{"compound": "CuBO2", "space_group": "I-42d", "system": "(110) surface, 9.1 Å film", "method": "GGA-PBEsol", "EA [eV]": 3.76}
{"compound": "CaPdAlSi2", "space_group": "I-4m2", "system": "neutral Si vacancy defect, pure-element reservoirs, 45-atom supercell", "method": "HSE", "remark": "doubtful: it includes the strain energy of another functional's geometry", "E_form [eV]": 1.26}
{"compound": "MgYIr4", "space_group": "F-43m", "method": "SevenNet-l3i5 (machine-learned potential)", "heat of formation [eV per atom]": -0.57}
{"compound": "TiPtTe4", "space_group": "P-3m1", "system": "Bi substituting for Pt, 1 in 4", "method": "BEEF-vdW", "substitutional energy [eV]": 1.82}
{"compound": "(100) RhAg8 surface", "space_group": "I4/mmm", "system": "8.5 Å thick film", "method": "GGA-PBEsol", "remark": "doubtful", "WF [eV]": 4.31}
{"compound": "AuCuSn2", "space_group": "P-3m1", "method": "GGA-PBEsol", "bulk modulus B [GPa]": 90}
{"compound": "(110) Ta5Ru surface", "space_group": "P4/mmm", "system": "4.5 Å thick film", "method": "rev-vdW-DF2", "calculated band-gap energy [eV]": 0.00}
{"compound": "Be2CuGaTe4", "space_group": "I-42m", "system": "Pd-for-Cu substitution, site fraction 1/4", "method": "GGA-PBEsol", "remark": "doubtful", "total spin moment per cell [Bohr magnetons]": 0.194, "maximum site-projected spin moment [Bohr magnetons]": 0.065}
{"compound": "TiMo2", "space_group": "P-3m1", "method": "EAM (force field)", "lowest Γ-point phonon frequency excluding acoustic modes (imaginary reported as negative) [cm-1]": 149.8}
{"compound": "beta-gallium(III) selenide", "space_group": "Cc", "system": "In-for-Ga substitution (site 2 of 2), site fraction 1/12", "method": "r²SCAN", "substitutional energy [eV]": 0.10}
{"compound": "TaPt9Ga2", "space_group": "P4/mmm", "system": "Cd substituting for Ga, 1 in 8", "method": "SevenNet-l3i5 (machine-learned potential)", "substitutional energy [eV]": 0.80}
{"compound": "PdSnSe3", "space_group": "P21/m", "method": "optB88-vdW", "heat of formation [eV per atom]": -0.30}
{"compound": "MoAl4", "space_group": "Cm", "system": "Sn-for-Mo substitution (10-fold site), site fraction 1/6", "method": "BEEF-vdW", "remark": "doubtful: it includes the strain energy of another functional's geometry", "substitutional energy [eV]": 3.00}
{"compound": "Bi2O2BrI", "system": "sheet", "method": "HSEsol", "calculated widest band gap in the vicinity of the Fermi level [eV]": 2.182, "calculated HOMO-LUMO energy gap ΔEHL [eV]": 2.182}
{"compound": "yttrium oxyorthogermanate", "space_group": "C2/c", "system": "C-for-O substitution (site 5 of 5), site fraction 1/20", "method": "GGA-PBEsol", "total spin moment per cell [Bohr magnetons]": 2, "maximum site-projected spin moment [Bohr magnetons]": 0.988}
{"compound": "TaMo3W4B4", "space_group": "Amm2", "method": "BEEF-vdW", "remark": "doubtful: it includes the strain energy of another functional's geometry", "heat of formation [eV per atom]": -0.34}
{"compound": "phi-AgIn2", "space_group": "I4/mcm", "method": "r2SCAN+SOC", "density of states within about 0.2 eV of the Fermi energy [states/eV per atom]": 0.389}
{"compound": "Cd5SSe3Te", "space_group": "R3m", "method": "PET-MAD-S 1.6 (machine-learned potential)", "bulk modulus B [GPa]": 47}
{"compound": "gallium arsenide", "space_group": "P42/mnm", "system": "Sn-for-As substitution, site fraction 1/16", "method": "r2SCAN+SOC", "remark": "doubtful: it includes the strain energy of another functional's geometry", "substitutional energy [eV]": 1.84}
{"compound": "(010) Ga4AlAsSb4 surface", "space_group": "Cm", "system": "4.3 Å thick film", "method": "LDA", "remark": "doubtful: it includes the strain energy of another functional's geometry", "specific surface energy [J/m2]": 0.59}
{"compound": "TiTaCo5Pt", "space_group": "Pmm2", "system": "vanadium-for-Ta substitution, site fraction 1/4", "method": "r²SCAN", "density of states within about 0.4 eV of the Fermi energy [states/eV per atom]": 0.811}
{"compound": "Rh3Co3Ru2", "space_group": "P2/m", "method": "GGA-PBEsol", "density of states within about 0.4 eV of the Fermi energy [states/eV per atom]": 1.424, "spin polarization ratio near the Fermi energy [%]": -0.49, "maximum site-projected spin moment [Bohr magnetons]": 1.013, "ΔH_mix relative to Rh3Co5 (P2/m) and Rh3Ru5 (P2/m) [meV per atom]": 49.10}
{"compound": "(010) Ag3InSn2 surface", "space_group": "Cmcm", "system": "4.3 Å thick film", "method": "HSE", "calculated band-gap energy [eV]": 0.00}
{"compound": "(11-20) SrCa2Zn2Si2 surface", "space_group": "R-3m", "system": "6.3 Å thick film", "method": "HSE12s", "remark": "doubtful: it includes the strain energy of another functional's geometry", "specific surface energy [J/m2]": 0.90}
{"compound": "ScZrRuAg", "space_group": "P4mm", "method": "GGA-PBEsol", "density of states within about 0.2 eV of the Fermi energy [states/eV per atom]": 0.848, "Fermi velocity averaged over the Fermi surface [10⁵ m/s]": 3.397, "Voigt–Reuss–Hill shear modulus [GPa]": 39.53, "Young's modulus (Voigt–Reuss–Hill average) [GPa]": 107.1, "second-order elastic constant C11 [GPa]": 206.7, "second-order elastic constant C12 [GPa]": 75.84}
{"compound": "Ca2Pd3Sb2", "space_group": "C2/m", "system": "(100) surface, 9.9 Å film", "method": "GGA-PBEsol", "density of states within about 0.2 eV of the Fermi energy [states/eV per atom]": 0.541}
{"compound": "MgNi2AuN", "space_group": "P4/mmm", "system": "Sn-for-Mg substitution, site fraction 1/6", "method": "vdW-DF-cx", "density of states within about 0.4 eV of the Fermi energy [states/eV per atom]": 0.711}
{"compound": "CeCoGeH", "system": "(100) surface slab, ca. 10 Å thick, outermost cerium exchanged for samarium", "method": "GGA-PBEsol", "net spin moment [μ_B/atom]": 0.55}
{"compound": "(10-10) CoSn surface", "space_group": "P63/mmc", "system": "6.7 Å thick film", "method": "GGA-PBEsol", "specific surface energy [J/m2]": 1.42}
{"compound": "Ti7Fe4Co2", "space_group": "C2/m", "method": "vdW-DF2", "net spin moment [μ_B/atom]": 0.19}
{"compound": "Ir3CuZn4", "space_group": "I4/mmm", "method": "PET-OMat-S (machine-learned potential)", "Voigt–Reuss–Hill shear modulus [GPa]": 62.54, "Young's modulus (Voigt–Reuss–Hill average) [GPa]": 168.2, "second-order elastic constant C11 [GPa]": 302.1, "second-order elastic constant C12 [GPa]": 80.89, "second-order elastic constant C13 [GPa]": 157.6, "second-order elastic constant C33 [GPa]": 226.9}
{"compound": "orthorhombic calcium titanate", "system": "Bi-for-Ti substitution, site fraction 1/8", "experiment": "undoped CaTiO3 (Pnma): band gap = 3.4 eV", "method": "RS-DDH", "calculated widest band gap in the vicinity of the Fermi level [eV]": 1.861, "calculated HOMO-LUMO energy gap ΔEHL [eV]": 0.000}